Simulation summary

Calculations on a slab model of the (11$\bar{2}$0) surface of YIr$_{2}$O$_{6}$ (film thickness ~10 Å, plane indexed on the ordered lattice) with DFT-PBEsol (remark: not the ground state) yield a magnetic moment per atom of 0.0 μB per atom.

Calculations on the (001) face of SrPb$_{2}$F$_{6}$ (#71) (d$_{slab}$ = 6.2 Å) with DFT-HSE06 yield an electron affinity of 1.7 eV.

With DFT-PBEsol, we obtain for the (101) face of Cu$_{2}$P (#129) (d$_{slab}$ = 12.2 Å) a work function Φ of 4.6 eV.

Calculations on the neutral point defect $\mathrm{V_{Cu}}$ (next to 4 As, 2 Cu and 8 Pd) in Pd$_{4}$Cu$_{3}$As (#139) (32-atom cell, chemical potentials of the pure elements) with r2SCAN+SOC (remark: doubtful: it includes the strain energy of another functional's geometry) yield a formation energy E$_{f}$ of 0.2 eV.